[DFT-r2SCAN] BaAgZn2 [R3m]: unit-cell edge length a = 4.512 Å, cell parameter along the c axis = 17.44 Å, ρ = 6.090 g/cm3, nearest-neighbor distance averaged over all atoms = 2.813 Å, minimum nearest-neighbour distance = 2.629 Å
[DFT-r2SCAN] tetragonal Y₂RuAgC (yttrium ruthenium silver carbide) [P4/mmm, #123], S_C defect, substituted fraction x = 1/6: unit-cell edge length a = 5.027 Å, cell parameter along the c axis = 3.942 Å, doped-site bond distance d_avg, averaged over the 2 nearest neighbours = 2.230 Å, volume change per atom = 3.350 %
[DFT-r2SCAN] Ta3W2Mo [P3m1]: unit-cell edge length a = 4.584 Å, cell parameter along the c axis = 5.521 Å
[DFT-r2SCAN] monoclinic Sr₂HfPbO₆ (strontium hafnium lead oxide) [P2₁/c, #14], N_O defect (site 2 of 3), substituted fraction x = 1/24: unit-cell edge length a = 5.824 Å, unit cell dimension b = 5.899 Å, cell parameter along the c axis = 10.12 Å, doped-site bond distance d_avg, averaged over the 2 nearest neighbours = 2.161 Å, volume change per atom = 0.579 %